{"compound": "Ge3As2Te6", "space_group": "P63mc", "method": "rev-vdW-DF2", "calculated VBM–CBM gap [eV]": 0.29}
{"compound": "KHf5Ta3Sb4S24", "space_group": "P312", "method": "DFT-r2SCAN", "formation energy [eV atom⁻¹]": -1.17}
{"compound": "Ga18Se17 (gallium selenide)", "space_group": "C2/m", "method": "r²SCAN+rVV10", "formation energy [eV atom⁻¹]": -0.61}
{"compound": "Ba2ZnP2 (barium zinc phosphide)", "space_group": "Ibam", "system": "(100) facet", "method": "DFT-r2SCAN", "valence band maximum below the vacuum level [eV]": 2.57}